DFT results

Se3 Si4 in Pmmn, #59 by r²SCAN -> calculated bandgap 0.00 eV